| Formula | System | Method | Remark | Result |
|---|---|---|---|---|
| layer of B adatoms on the (111) surface of Mo | 1.2 nm² cell | RPBE//rev-vdW-DF2 | lies above a mixture of thinner and denser layers in rev-vdW-DF2 | ΔE_f per adsorbate at 3.3 nm^-2 vs. BH3(g) and H2(g), mean -1.55 eV; ΔE_f per adsorbate at 4.2 nm^-2 vs. BH3(g) and H2(g), mean -1.55 eV; ΔE_f per adsorbate at 5.8 nm^-2 vs. BH3(g) and H2(g), mean -1.48 eV |
| adlayer of atomic Ru on Ru/Si-terminated CsCl-type RuSi(110) | 0.97 nm² cell | RPBE//rev-vdW-DF2 | not checked against measurements; the program warned about an electronic state | E_form per adsorbate (mean, 16.5 nm⁻², μ_Ru = bulk Ru) 0.64 eV |
| CH3CH(CH2)CH3/Al3Ta(110) adlayer system with Al termination | 1.4 nm² cell | r²SCAN+rVV10//rev-vdW-DF2 | not checked against measurements | ΔE_f per adsorbate at 5.0 nm^-2 vs. CH4(g) and H2(g), mean 2.75 eV; ΔE_f per adsorbate at 5.7 nm^-2 vs. CH4(g) and H2(g), mean 3.13 eV |
| NH2 adsorbed on Ir(211) | 1.09 nm² cell | RPBE//rev-vdW-DF2 | at best metastable in rev-vdW-DF2 | ΔE_f per adsorbate at 14.6 nm^-2 vs. NH3(g) and H2(g), mean 0.73 eV |
| OH adsorbed on Rh(211) | 1.07 nm² cell | r²SCAN+rVV10//rev-vdW-DF2 | the surface itself rearranges; at best metastable in rev-vdW-DF2; the slab's lower magnetic state isn't used | ΔE_f per adsorbate at 17.8 nm^-2 vs. H2O(g) and H2(g), mean 0.05 eV |
| SiH3 adsorbed on Cu(111) | 0.9 nm² cell | r²SCAN+rVV10//rev-vdW-DF2 | - | ΔE_f per adsorbate at 7.8 nm^-2 vs. SiH4(g) and H2(g), mean -0.51 eV |
| adlayer of Cp on Si-terminated C54-TiSi2(111) | 1.82 nm² cell | RPBE//rev-vdW-DF2 | not checked against measurements; a forced packing, past saturation | ΔE_f per adsorbate at 6.6 nm^-2 vs. CH4(g) and H2(g), mean 8.78 eV |
| an adlayer of EtCp on Ni(111) | 0.85 nm² cell | r²SCAN+rVV10//rev-vdW-DF2 | not checked against measurements | ΔE_f per adsorbate at 1.2 nm^-2 vs. CH4(g) and H2(g), mean 5.96 eV; ΔE_f per adsorbate at 2.4 nm^-2 vs. CH4(g) and H2(g), mean 6.16 eV; ΔE_f per adsorbate at 3.5 nm^-2 vs. CH4(g) and H2(g), mean 6.70 eV |